Calculated properties

compound, symmetry, method, V/N [Å^3/atom]
Mg2Zn2GeSi2As6S, P1, r²SCANh, 22.5
Ba2Be2ZrO6, R-3m, r2SCAN, 13.5